Calculated properties

Within transition-state theory on r2SCAN+rVV10, the reaction O-Ta(NMe2)4* + NH2 → O-Ta(NMe2)3(NMeCH2)* + NH3 (hydrogen abstraction by a radical; following O-H* + Ta(NMe2)5 → O-Ta(NMe2)4* + HNMe2; the grafted Ta is bonded to one O of the surface) on SiO₂(101) (α-cristobalite, 4.9 single silanols/nm²) (cell area 1.63 nm²) (remark: not checked against measurements; depends by tenths of an eV on whether the radical is hydrogen-bonded; depends on whether the radical takes a hydrogen bond) is found to have a decadic logarithm of the rate of passage over the barrier (s⁻¹ per empty site) starting from gas at 1 Torr and 100 °C of 5.1, a decadic logarithm of the rate of passage over the barrier (s⁻¹ per empty site) starting from gas at 1 Torr and 200 °C of 4.8, a decadic logarithm of the rate of passage over the barrier (s⁻¹ per empty site) starting from gas at 1 Torr and 300 °C of 4.6 and a decadic logarithm of the rate of passage over the barrier (s⁻¹ per empty site) starting from gas at 1 Torr and 400 °C of 4.5. Within transition-state theory on ωB97M-V//r2SCAN+rVV10, the etch step (*Ge)3GeF + MeOH(g) → (*Ge)3Ge(OCH3) + HF(g) (MeOH replacing F) on Ge(111) covered by 1 ML F (one per top Ge atom) (1.25 nm² supercell) (remark: r2SCAN+rVV10 missed its lab check on barriers; the products lie above the transition state) is found to have a log10 of the rate in s⁻¹ at which a free site reacts over the barrier with the gas at 1 Torr, 25 °C of 3.4, a log10 of the rate in s⁻¹ at which a free site reacts over the barrier with the gas at 1 Torr, 250 °C of 2.2, a log10 of the rate in s⁻¹ at which a free site reacts over the barrier with the gas at 1 Torr, 600 °C of 1.8, a log10 of the unimolecular rate constant in s⁻¹ at 25 °C, adsorbed state to transition state of 4.6, a log10 of the unimolecular rate constant in s⁻¹ at 250 °C, adsorbed state to transition state of 8.0 and a log10 of the unimolecular rate constant in s⁻¹ at 600 °C, adsorbed state to transition state of 9.8.